DFT results

Within r2SCAN+rVV10, CdZnAsI (R3m) is found to have an electron occupation of the 4p subshell per arsenic atom of 4.5, an occupied As 4p band centre relative to the VBM of -2.46 eV, an electron occupation of the 5p subshell per iodine atom of 5.5 and an occupied I 5p band centre relative to the VBM of -3.83 eV.